{"compound": "tetragonal (P42/nmc) Hf0.75Zr0.25O2:Ba with Ba at a cation-site fraction of 3.12% and compensating V_O at an O-site fraction of 1.56%", "system": "zero pressure, one Hf23Zr8BaO63 SQS", "method": "HSE06", "remark": "not checked against measurements; the tetragonal cell is distorted, and is tetragonal only on average", "shortest axis of the pseudocubic unit cell [Å]": 5.101, "intermediate pseudocubic lattice parameter [Å]": 5.122, "length of the longest pseudocubic cell edge [Å]": 5.143}
{"compound": "As dangling bond (backed by one As, one Ga and one In) with added H near the interface of Al2O3 on As-terminated In0.5Ga0.5As(001)", "system": "within In0.5Ga0.5As at 1.3 Å from interface 2, formed by Al2O3 and the lower In0.5Ga0.5As(001) surface terminated by arsenic", "method": "HSE06", "remark": "one site in one model; a lower structure may be missing; not checked against measurements", "binding energy (positive if bound) relative to interstitial H 9.1 Å into the In0.5Ga0.5As (Fermi level at the VBM of In0.5Ga0.5As) [eV]": 1.15, "binding energy (positive if bound) relative to interstitial H 9.1 Å into the In0.5Ga0.5As (Fermi level at mid-gap of In0.5Ga0.5As) [eV]": 1.15, "binding energy (positive if bound) relative to interstitial H 9.1 Å into the In0.5Ga0.5As (Fermi level at the CBM of In0.5Ga0.5As) [eV]": 1.15}
{"compound": "surface step Si2H6* + Cl* → SiH3SiH2* + HCl* on the Ni/Si-terminated (111) face of NiSi", "method": "harmonic transition-state theory on r2SCAN+rVV10//rev-vdW-DF2", "remark": "the same calculation in rev-vdW-DF2 missed its lab check on barriers", "log10(kf/s⁻¹) at 200 °C, per site at unit coverages": -0.9, "log10(kf/s⁻¹) at 300 °C, per site at unit coverages": 1.7, "log10(kf/s⁻¹) at 400 °C, per site at unit coverages": 3.5, "log10(k_rev/s⁻¹) at 300 °C, per site at unit coverages": 6.8}
{"compound": "reaction Ru(cymene)(tmm)* + O* → Ru(cyclo[C(CH(CH3)2)CHCHC(CH2)CHCH])(tmm)* + OH* on Ru(0001)", "system": "cymene: p-cymene, tmm: trimethylenemethane", "method": "r2SCAN+rVV10//rev-vdW-DF2", "remark": "the same calculation in rev-vdW-DF2 missed its lab check", "activation energy relative to the separately adsorbed reactants [eV]": 1.49}
{"compound": "amorphous Ta2O5 with 4.7 OH/nm²", "system": "reaction O-[C3H9Si]* + Ru(EtCp)2 → O-Ru(EtCp)* + [C3H9Si]EtCp (Ru(EtCp)2 = bis(ethylcyclopentadienyl)ruthenium) at a full inhibitor layer of (dimethylamino)trimethylsilane (bound by SiMe3(NMe2) + H* → SiC3H9* + C2H7N; 3.9 per nm²), lateral cell area 1.27 nm², under 10 Pa of gas", "method": "transition-state theory on r2SCAN+rVV10", "remark": "not checked against measurements; crowded by its periodic images; from a constrained structure, not a true saddle; one patch of a glass that a learned potential made; the slab has a lower form; with estimated vibrations", "Arrhenius activation energy at 250 °C, relative to the adsorbed state [eV]": 6.46, "log10 of the frequency factor for reaction of the adsorbed molecule in s⁻¹ at 250 °C": 12.0, "log10 of the surface reaction rate constant relative to the adsorbed state, k in s⁻¹, T = 250 °C": -50.2}
{"compound": "amorphous In-Zn oxide (In:Zn = 1:2)", "system": "O atom (bonded to 4 Zn; 2.90 Å from the defect) at an O vacancy (charge 0; the missing O was bonded to 1 In and 3 Zn; nearest metals In at 1.9 Å, Zn at 2.0 Å, Zn at 2.5 Å, Zn at 2.6 Å and Zn at 3.3 Å)", "method": "LAK on r2SCAN geometries", "remark": "such values missed their lab check; a learned potential made the glass; the structure isn't a minimum in HSE06; includes a lasting rearrangement of the glass; the sign means little, as η is near 1", "C_Q(¹⁷O) [MHz]": 1.94}
{"compound": "amorphous In-Ga-Zn oxide (In:Ga:Zn = 1:1:4)", "system": "Zn atom (bonded to 3 O; to 4 O without the defect; 2.46 Å from the defect) at an O vacancy (charge +2; the missing O was bonded to 1 In and 3 Zn; nearest metals In at 2.0 Å, Zn at 2.4 Å, Zn at 2.4 Å, Zn at 2.5 Å and Zn at 3.1 Å)", "method": "HSE06 on r2SCAN geometries", "remark": "such values missed their lab check; a learned potential made the glass", "electric quadrupole interaction constant C_Q(⁶⁷Zn) [MHz]": 52.9}
{"compound": "gas-phase dissociative electron attachment e⁻ + SnMe(NMe2)2 → Sn(NMe2)2⁻ + CH3", "method": "r2SCAN-D4//ωB97X-D3(BJ)", "remark": "not checked against measurements", "thermodynamic threshold energy at 0 K [eV]": 0.37}
{"compound": "O_i in a supercell of m-HfO2(010) between W(110) electrode slabs", "system": "1.6 Å from the terminating plane of the electrode at interface 2, density per area 9.4×10¹³ cm⁻²", "method": "HSE06", "remark": "one site in one model; only its sign was checked against measurements", "ΔΦe, positive for increasing effective work function [eV]": 0.07}
{"compound": "isolated system of one neutral helium atom and one neutral oxygen atom", "system": "screened-to-unscreened ratio of the internuclear potential, for the lowest state found", "method": "scalar-relativistic r2SCAN", "remark": "not checked against measurements", "screening function at an interatomic distance of 1.2 Å": 0.0134, "screening function at an interatomic distance of 1.3 Å": 0.0125, "screening function at an interatomic distance of 1.4 Å": 0.00914, "screening function at an interatomic distance of 1.5 Å": 0.00663, "screening function at an interatomic distance of 1.6 Å": 0.00475, "screening function at an interatomic distance of 1.8 Å": 0.00236}
{"compound": "amorphous SiO2 with 4.1 OH per nm²", "system": "adsorbed product of the step O-H* + O-GaMe2* → (O)2GaMe* + CH4 (earlier: GaMe3 binds at O-H and loses Me as CH4), coverage 0.69 per nm²", "method": "r2SCAN on r2SCAN+rVV10 geometries", "remark": "one small patch, and a learned potential made the glass; the surface is metastable, as it has a lower form; the product may have lower forms", "vacuum-level shift upon adsorption (vs. the adsorbate-free surface) [eV]": -0.38}
{"compound": "metal-ferroelectric-metal stack of (001)-oriented P4mm BaTiO3 and Pt(001) electrodes at zero bias", "system": "tFE = 17 cation layers, BaO-terminated, film strain εxx = εyy = -1%, FCC Pt strained to the FE lattice, sharp interfaces, single domain", "method": "r2SCAN+rVV10", "remark": "not checked against measurements", "electric field across the film thickness (negative when opposing the polarisation) [MV/cm]": 1.4}
{"compound": "adsorbed CCHCHCHCCC on Al/Co-terminated CoAl(110)", "method": "rev-vdW-DF2", "remark": "this method missed its lab check", "formation energy ΔEf with respect to gaseous CH4 and H2 [eV]": 8.83}
{"compound": "gas-phase reaction CH3C(CH3)NCCH → CH3CNCCH + CH3", "method": "a collision-limit estimate on CCSD(T)//PBE0-D3(BJ) with Lindemann falloff", "remark": "not checked against measurements", "log₁₀ kub (s⁻¹), upper bound at T = 300 °C and p(N2) = 100 Pa": -16.5}
{"compound": "Al", "space_group": "Fm-3m", "system": "substitutional Cu-Ti pair (both on Al sites), separated by 4.85 Å, their lattice sites by 4.88 Å, 2 host atoms adjacent to both, 108-site supercell", "method": "r2SCAN", "shortest Ti-Al interatomic distance [Å]": 2.80, "displacement of Ti from the ideal lattice site [Å]": 0.01}
{"compound": "gas-phase ion-pair formation e⁻ + InMe2(iBu) → InMe(iBu)⁺ + CH3⁻ + e⁻", "method": "PBE0-D3(BJ)//ωB97X-D3(BJ)", "remark": "not checked against measurements", "thermodynamic threshold energy at 0 K [eV]": 8.21}
{"compound": "oxygen vacancy (V_O) close to the interface between amorphous Al2O3 and amorphous InGa3Zn2O8", "system": "1.2 Å into the amorphous Al2O3 from interface 1, total charge +2, reaction: H in the O vacancy + H on a nearby anion → the vacancy + H2", "method": "r2SCAN", "remark": "one path at one site in one model; may include a change elsewhere in the stack; not checked against measurements", "forward barrier height [eV]": 1.53, "reverse barrier [eV]": 0.55, "energy of the final state relative to the initial state [eV]": 0.98}
{"compound": "charge-compensated Y/Ce co-doped polar orthorhombic HfO2 (Pca2_1) with Y on 12.5% and Ce on 6.25% of cation sites and vacancies on 3.12% of O sites", "system": "zero pressure, one Hf26Y4Ce2O62 SQS", "method": "r2SCAN+rVV10", "remark": "not checked against measurements; the polar phase is strongly distorted", "tr(ε∞)/3": 4.76}
{"compound": "W", "space_group": "Im-3m", "system": "He interstitial migration", "method": "RPBE on rescaled r2SCAN geometries", "remark": "not checked against measurements", "3D migration energy barrier Em without zero-point correction [eV]": 0.06, "energy barrier to diffusion in 3D with zero-point vibrational energy from r2SCAN [eV]": 0.05}
{"compound": "wurtzite ZnO with 66.7% Mg on the cation sublattice", "system": "no applied stress, one quasirandom Mg32Zn16O48 supercell, single-domain homogeneous reversal by way of the h-BN-type structure", "method": "PBEsol", "spontaneous polarization Ps (half the switched charge along c) [μC/cm2]": 78.2}
{"compound": "bare (111) face of copper", "system": "tricarbonyl(trimethylenemethane)ruthenium adsorbed on a full inhibitor layer of benzenethiol (bound by PhSH → C6H5S* + ½ H2; 5.4 per nm²), 1.48 nm² surface unit cell", "method": "optB88-vdW//r2SCAN+rVV10", "remark": "not checked against measurements", "E_ads of the molecule (negative = bound) [eV]": -0.55}
{"compound": "Ta2Se", "space_group": "P4/nmm", "system": "at the r2SCAN equilibrium geometry", "method": "PBEsol + Boltzmann transport with a constant relaxation time", "remark": "the same calculation in r2SCAN missed its lab check on Hall coefficients for a constant mean free path; without dispersion, so weakly bound layers or chains may lie too far apart; the mean Hall coefficient's sign depends on the scattering that is assumed; so anisotropic that a polycrystal's value can lie far from the mean", "ordinary Hall coefficient R0 at 295 K in a weak field parallel to a (negative for electron-like carriers) [×10⁻¹⁰ m³/C]": 1.76, "weak-field ordinary Hall constant at 295 K for a c-axis field (positive if hole-like) [×10⁻¹⁰ m³/C]": 2.81, "295 K ordinary Hall coeff. (low field, avg. over directions, − for electrons, + for holes) [×10⁻¹⁰ m³/C]": 2.11}
{"compound": "polar orthorhombic Hf0.5Zr0.5O2 (space group Pca2_1) with 12.5% of the cations replaced by V and 6.25% of the anions replaced by N", "system": "zero pressure, one Hf14Zr14V4O60N4 SQS", "method": "r2SCAN+rVV10", "V/N_cation [Å3]": 33.54, "average anion off-centring along the polar direction, relative to the fluorite sites [Å]": 0.186}
{"compound": "oxygen vacancy in amorphous In–Ga–Zn–O (In:Ga:Zn = 1:1:2)", "system": "realization no. 3 of the 162-atom cell, electron chemical potential at the CBM, atomic reference ½O2", "method": "HSE06 (relaxed in HSE06)", "remark": "a learned potential made the glass; not checked against measurements", "ΔEf(min) + ΔEm(long-range) for charge state +2 [eV]": 3.71}